Within r2SCAN+U, FeNiY2O6 in No. 14 is found to have a current spin polarization along the optimal direction of 0.0 %, a largest altermagnetic splitting between spin-up and spin-down bands of 0.00 eV, a mean altermagnetic spin-splitting energy ⟨ΔE⟩ of 0.000 eV and an altermagnetic (AM) stabilisation energy ΔE = min(E_non-AM) − min(E_AM) of -15.0 meV per magnetic atom.
FeLi4Cl6F in No. 216 was studied in r2SCAN+U, where its current spin polarization along the optimal direction equals 0.0 %, its largest altermagnetic splitting between spin-up and spin-down bands equals 0.00 eV and its mean altermagnetic spin-splitting energy ⟨ΔE⟩ equals 0.000 eV.